RPBE//rev-vdW-DF2 predicts that the reaction Pt(CH3)2(CO)2* → Pt(CH3)2(CO)* + CO* on Si-terminated PtSi(011) (axes b < a < c) precovered with 5.7 I per nm² (1.58 nm² cell) (remark: the surface itself rearranges; the barrier may be too high, as the path starts above the reactants' lowest state; no saddle was found on the path; the reactant is unbound in this method, so this means little) has an E_a along the proposed path (from the adsorbed reactant) of 1.16 eV.
HSE06 predicts that the In–vacancy complex (In_Ge–v_Ge) in Ge-I (net spin 1 μB at charge -2 and 0 μB at charge -3) (remark: it has rearranged away from the named sites; depends on the cell's size) has an offset ΔQ of the potential energy curve minima for charge states -2 and -3 of 0.79 amu^½ Å and a peak atomic displacement for the -2/-3 charge-state pair of 0.03 Å.
RPBE//r2SCAN+rVV10 gives the reaction Sn-O-H* + AlMe3 → Sn-O-AlMe2* + CH4 (next cycle's ligand exchange; following O-H* + SnCl4 → O-SnCl3* + HCl and then O-SnCl3* + H2O → O-SnCl2(OH)* + HCl and then O-SnCl2(OH)* + H2O → O-SnCl(OH)2* + HCl and then O-SnCl(OH)2* + H2O → O-Sn(OH)3* + HCl; the grafted Sn is bonded to one O and one OH of the surface) on hydroxylated α-cristobalite SiO2(101) (single silanols, 4.9 OH/nm²) (1.63 nm² cell) (remark: r2SCAN+rVV10 missed its lab check on barriers; the starting surface has a lower form) an E_a (from the adsorbed state) of 0.19 eV, an energy of the activated complex with the isolated reactants taken as zero of -0.05 eV and a transition-state energy relative to the adsorbed products of 1.63 eV.
HSE06 gives the P–vacancy complex (P_Si–v_N) in beta-Si3N4 (P63/m, #176) (on the N site with 3 Si neighbours at a mean 1.74 Å, net spin 0 μB at charge 0 and 1 μB at charge -1) (remark: one charge is never the lowest (negative U); such barriers missed their lab check, and real ones can be far lower) a Marcus barrier for electron capture in charge state 0 of 0.05 eV and an activation barrier for capture of a hole at charge -1, Marcus model of 2.47 eV.